Formula  Symmetry  Theory  Nearest neighbours (W–C) [Å]  Nearest neighbours (Sc–C) [Å]
Sc₂W₂C₃  C2/m  r2SCAN  2.03  2.29